First-principles data

Compound, Space group, System, Functional, Remark, Result
CoZr4N5, I4/m, spins alternating (001) planes, r²SCAN, -, density of states N(E) averaged over approximately E_F ± 0.4 eV 0.280 states/eV per atom; maximum site-projected spin moment 2.075 μB
TlMnOSe, P4/nmm, -, BEEF-vdW, -, magnetization M 0.97 μB/atom
TlRbLi2Te2, P4mm, -, r²SCAN, -, lowest q = 0 optical phonon frequency ν_opt (minus sign if imaginary) 31.46 cm-1
FeCo2Pt5, Amm2, -, r²SCAN, -, volume 14.1 Å3/atom
Cr5Ir, P4/mmm, "-3% biaxial strain in the (100) plane, other dimensions held", GAM, doubtful, density of states N(E) averaged over approximately E_F ± 0.2 eV 0.865 states/eV per atom; spin polarization near the Fermi level 74.50 %; maximum site-projected spin moment 2.238 μB
Ta5V2, R-3m, -, HSE, -, density of states N(E) averaged over approximately E_F ± 0.2 eV 1.060 states/eV per atom
CoPtNi2Si4, Pm, +1% uniaxial strain along [100], r²SCAN, -, volume 12.6 Å3/atom
AgCuSeO4, I-4, -, r²SCAN, -, density of states N(E) averaged over approximately E_F ± 0.2 eV 0.335 states/eV per atom
CoAg, P21/m, -, GGA-PBEsol, -, density 10.06 g/cm3; ⟨d_NN⟩ 2.482 angstrom; a 2.670 angstrom; unit-cell parameter b 4.025 angstrom; c lattice constant 5.285 angstrom; conventional-cell β 104.2 deg
BaBiSbO6, P312, -, SevenNet-0 (machine-learned potential), -, lowest q = 0 optical phonon frequency ν_opt (minus sign if imaginary) 85.17 cm-1
CoPtPdNi, P2/m, -, DFT-LDA, -, calculated band gap E_g 0.00 eV
ZrMnIrSn, F-43m, on the lattice of TiMnIrSn, optB88-vdW+SOC, -, maximum site-projected spin moment 0.000 μB
N2O, Pnma, at 8 GPa, HSE06+D3, doubtful, reciprocal of the direction-averaged inverse hole effective mass 2.667 mₑ
Be4ZnTe5, I-4m2, -, HSE, -, lowest photon energy hν with α ≥ 10 μm⁻¹ 4.001 eV; R(589 nm) 21.98 %; n(589 nm) 2.765; extinction coefficient at 589 nm 0.000; n(193 nm) 2.164; extinction coefficient at 193 nm 3.189
RhAl5, P-3m1, -, r²SCAN+SOC, -, density of states N(E) averaged over approximately E_F ± 0.2 eV 0.437 states/eV per atom
Ni2Ge, P-62m, -1% biaxial strain in the (0001) plane, r²SCAN, -, density of states N(E) averaged over approximately E_F ± 0.2 eV 0.343 states/eV per atom; strain energy E_s 1.061 meV per atom; mean biaxial stress (tension positive) -1.282 GPa